Calculated properties

| Formula | Space group | System | Theory | Remark | Result |
|---|---|---|---|---|---|
| SrSnTeO6 | P312, no. 149 | La substitutional on Sr (LaSr) | r²SCAN with HSE06 band edges | further charges may be stable | no. of unpaired electrons for defect charge +1 0.00; no. of unpaired electrons for defect charge 0 1 |
| type-I clathrate Ba4Si23 | - | isolated Ga impurity | DFT-r2SCAN | it replaces Si | E_sol at the solubility limit -0.55 eV; solute misfit volume 4.0 Å³ per solute atom |
| UP2O6F2 | P-3m1, no. 164 | - | r²SCAN+rVV10 | - | exfoliation energy 18.9 meV Å⁻²; exfoliation energy 50 meV/atom; ionisation energy of the monolayer 5.57 eV; E_vac − E_CBM (monolayer) 4.42 eV |
| DyNiSb2 | P4/nmm | (101) surface, ending in Sb over NiSb | DFT-r2SCAN | - | E_surf 0.8 J/m2 |
| Yb3Cu4Ge4 | Immm | (121) surface, ending in Cu over Ge | DFT-r2SCAN | - | local magnetic moment of the topmost Yb atoms 0.19 μ_B |
| AgCuZnSiTe4 | I-4, no. 82 | Sr substitutional on Ag (SrAg), in the growth that favours it most | r²SCAN+rVV10 with HSE06 band edges | - | formation energy in the +1 charge state with the Fermi level at the valence band maximum 1.91 eV; formation energy in the 0 charge state with the Fermi level at the valence band maximum 2.88 eV; formation energy in the -1 charge state with the Fermi level at the valence band maximum 4.13 eV |
| uranium iron silicide UFeSi | Pnma, no. 62 | (001)-oriented surface, U-terminated, with Si beneath | DFT-r2SCAN | - | surface relaxation Δz of the outer U atoms (relative to the slab center, outward positive) -0.64 Å |
| Tl5Se2I | I4/mcm | (001) surface, ending in half a plane of I over 2 Tl, from the bulk band edges | DFT-HSE06 | - | VBM depth below vacuum 4.6 eV |